First-principles data

Calculations on cleavage on the (001) plane of HfO2 [P21/c] (baddeleyite structure, axes a < b < c, β = 100°) with DFT-r2SCAN (remark: this method missed its lab check; leaves out plastic flow and lattice trapping) yield a mode I critical stress intensity factor from the Griffith criterion, minimized over crack-front directions of 0.92 MPa m^0.5 and an ideally brittle (Griffith) mode I toughness, maximised over crack front orientation of 0.93 MPa m^0.5. With DFT-r2SCAN, we obtain for cleavage along the (100) plane of Pt2Si [I4/mmm, tetragonal] (remark: this method missed its lab check; leaves out plastic flow and lattice trapping) a mode I critical stress intensity factor from the Griffith criterion, minimized over crack-front directions of 0.82 MPa m^0.5 and an ideally brittle (Griffith) mode I toughness, maximised over crack front orientation of 0.94 MPa m^0.5. Calculations on cleavage on the (310) plane of Mo [Im-3m] with DFT-r2SCAN (remark: this method missed its lab check; r2SCAN probably overstates the clean faces' magnetism; leaves out plastic flow and lattice trapping) yield a mode I critical stress intensity factor from the Griffith criterion, minimized over crack-front directions of 1.54 MPa m^0.5 and an ideally brittle (Griffith) mode I toughness, maximised over crack front orientation of 1.57 MPa m^0.5. Calculations on cleavage along the (110) plane of ZrC [Fm-3m, cubic] with DFT-r2SCAN (remark: this method missed its lab check; leaves out plastic flow and lattice trapping) yield a mode I critical stress intensity factor from the Griffith criterion, minimized over crack-front directions of 1.48 MPa m^0.5 and an ideally brittle (Griffith) mode I toughness, maximised over crack front orientation of 1.49 MPa m^0.5. With DFT-r2SCAN, we obtain for cleavage along the (100) plane of TiC [Fm-3m, cubic] (remark: this method missed its lab check; leaves out plastic flow and lattice trapping) a mode I Griffith fracture toughness of 1.32 MPa m^0.5. With DFT-r2SCAN, we obtain for cleavage along the (111) plane of Ru [Fm-3m, cubic] (remark: this method missed its lab check; leaves out plastic flow and lattice trapping) a mode I critical stress intensity factor from the Griffith criterion, minimized over crack-front directions of 1.65 MPa m^0.5 and an ideally brittle (Griffith) mode I toughness, maximised over crack front orientation of 1.67 MPa m^0.5. With r2SCAN+rVV10, we obtain for cleavage along the (10-10) plane of BN [P63/mmc, hexagonal] (layered hexagonal structure) (remark: this method missed its lab check; leaves out plastic flow and lattice trapping) a mode I critical stress intensity factor from the Griffith criterion, minimized over crack-front directions of 0.78 MPa m^0.5 and an ideally brittle (Griffith) mode I toughness, maximised over crack front orientation of 1.91 MPa m^0.5. Calculations on cleavage along the (100) plane of RhAl [Pm-3m, cubic] with DFT-r2SCAN (remark: this method missed its lab check; r2SCAN probably overstates the clean faces' magnetism; leaves out plastic flow and lattice trapping) yield a mode I Griffith fracture toughness of 1.26 MPa m^0.5.